Computed values

Formula & Symmetry & Case & Method & Result \\
\hline
Sn$_4$S$_3$Se$_5$ & Cm, #8 & biaxially strained by +2% in the (100) plane & DFT-LDA & strain energy E$_s$ 6.880 meV atom⁻¹; direction-averaged in-plane stress σ$_{ip}$ (positive for tension) 2.263 GPa \\
zinc-blende GaAs & F-43m & -2.4% biaxial strain in the (001) plane, other dimensions held & Tersoff (force field) & strain energy E$_s$ 14.86 meV atom⁻¹; direction-averaged in-plane stress σ$_{ip}$ (positive for tension) -4.638 GPa \\
Mg2SiO4 & Fd-3m & -1% uniaxial strain along [001] & GGA-PBEsol & strain energy E$_s$ 0.872 meV atom⁻¹; axial stress under uniaxial loading (tensile positive) -2.750 GPa \\
monoclinic Nb$_6$C$_5$ & - & biaxially strained by +2.4% in the (001) plane & SevenNet-l3i5 (machine-learned potential) & strain energy E$_s$ 15.34 meV atom⁻¹; direction-averaged in-plane stress σ$_{ip}$ (positive for tension) 8.126 GPa \\
ZrTiO$_4$ (zirconium titanate) & Cm, #8 & -1.6% uniaxial strain parallel to [010] & DFT-LDA & strain energy E$_s$ 1.795 meV atom⁻¹; axial stress under uniaxial loading (tensile positive) -2.744 GPa \\
Cd$_2$WMoO$_8$ & P2, #3 & +2.4% uniaxial strain parallel to [001] & PBE+rVV10L & strain energy E$_s$ 3.244 meV atom⁻¹; axial stress under uniaxial loading (tensile positive) 3.454 GPa \\
PbSnO$_3$ (lead metastannate) & I4/m, #87 & -3% biaxial strain in (001), no Poisson relaxation & SevenNet-l3i5 (machine-learned potential) & strain energy E$_s$ 8.885 meV atom⁻¹; direction-averaged in-plane stress σ$_{ip}$ (positive for tension) -2.820 GPa \\
HfTi$_3$Si$_8$ & C222, #21 & biaxially strained by -2.4% in the (001) plane & PET-MAD-S 1.6 (machine-learned potential) & strain energy E$_s$ 21.41 meV atom⁻¹; direction-averaged in-plane stress σ$_{ip}$ (positive for tension) -10.51 GPa \\
Bi4NO4Br & C2/m & -4.5% uniaxial strain along [010] & PET-OMat-S+D3(BJ) (machine-learned potential) & strain energy E$_s$ 14.25 meV atom⁻¹; axial stress under uniaxial loading (tensile positive) -5.691 GPa \\
GaAl$_2$As$_3$ & I$\bar{4}$m2, #119 & biaxially strained by +1% in the (001) plane & MACE-MPA-0 (machine-learned potential) & strain energy E$_s$ 1.354 meV atom⁻¹; direction-averaged in-plane stress σ$_{ip}$ (positive for tension) 0.908 GPa \\
CuGaAsCl & Cc, #9 & -1.5% uniaxial strain parallel to [010] & MACE-MPA-0 (machine-learned potential) & strain energy E$_s$ 0.434 meV atom⁻¹; axial stress under uniaxial loading (tensile positive) -0.396 GPa \\
Ga4TeSeS2 & - & nanosheet, isotropic in-plane strain of +4% & r²SCAN & strain energy E$_s$ 26.33 meV atom⁻¹; average in-plane stress (tensile positive) 3.293 N/m \\
W$_3$MoSe$_8$ & Pmm2, #25 & +1.2% uniaxial strain parallel to [010] & PET-OMat-S+D3(BJ) (machine-learned potential) & strain energy E$_s$ 0.473 meV atom⁻¹; axial stress under uniaxial loading (tensile positive) 0.610 GPa \\
SnF$_2$ (tin difluoride) & P4$_1$2$_1$2, #92 & +1.6% uniaxial strain parallel to [100] & GGA-PBE & strain energy E$_s$ 0.137 meV atom⁻¹; axial stress under uniaxial loading (tensile positive) 0.147 GPa \\
NbP (niobium monophosphide) & I4$_1$md, #109 & biaxially strained by +2% in the (001) plane & MACE-MPA-0 (machine-learned potential) & strain energy E$_s$ 14.47 meV atom⁻¹; direction-averaged in-plane stress σ$_{ip}$ (positive for tension) 7.160 GPa \\
La$_2$AlInGeSi & Imm2, #44 & -0.75% uniaxial strain parallel to [100] & PET-OMat-S (machine-learned potential) & strain energy E$_s$ 0.278 meV atom⁻¹; axial stress under uniaxial loading (tensile positive) -0.498 GPa \\
WSSe & P$\bar{3}$m1, #164 & +2% biaxial strain in (0001), no Poisson relaxation & PBE+D3(BJ) & strain energy E$_s$ 11.54 meV atom⁻¹; direction-averaged in-plane stress σ$_{ip}$ (positive for tension) 4.993 GPa \\
ZrSnS$_3$Se & P3m1, #156 & biaxially strained by +1.5% in the (0001) plane & PET-MAD-S 1.6+D3(BJ) (machine-learned potential) & strain energy E$_s$ 4.842 meV atom⁻¹; direction-averaged in-plane stress σ$_{ip}$ (positive for tension) 2.136 GPa \\
Bi6TeSe5 & P3m1 & -1% biaxial strain in the (0001) plane & GFN1-xTB (tight binding) & strain energy E$_s$ 1.176 meV atom⁻¹; direction-averaged in-plane stress σ$_{ip}$ (positive for tension) -0.691 GPa \\
InSc$_3$O$_6$ & R3, #146 & +2% biaxial strain in (0001), no Poisson relaxation & GGA-PBEsol & strain energy E$_s$ 13.21 meV atom⁻¹; direction-averaged in-plane stress σ$_{ip}$ (positive for tension) 8.519 GPa \\
SrPbTi$_2$O$_6$ & I$\bar{4}$2m, #121 & biaxially strained by +4.5% in the (001) plane & PET-OMAD-S (machine-learned potential) & strain energy E$_s$ 42.68 meV atom⁻¹; direction-averaged in-plane stress σ$_{ip}$ (positive for tension) 12.28 GPa \\
SiGeO4 & Cmmm & +1.5% uniaxial strain along [001] & GGA-PBE & strain energy E$_s$ 2.728 meV atom⁻¹; axial stress under uniaxial loading (tensile positive) 6.702 GPa \\
alpha-quartz SiO2 & P3221 & -1% biaxial strain in the (0001) plane & Tersoff (force field) & strain energy E$_s$ 0.901 meV atom⁻¹; direction-averaged in-plane stress σ$_{ip}$ (positive for tension) -1.062 GPa \\
In2PSb & R3m & +3% shear strain between [1-100] and [11-20] & GGA-PBEsol & strain energy E$_s$ 1.880 meV atom⁻¹; shear stress 0.725 GPa \\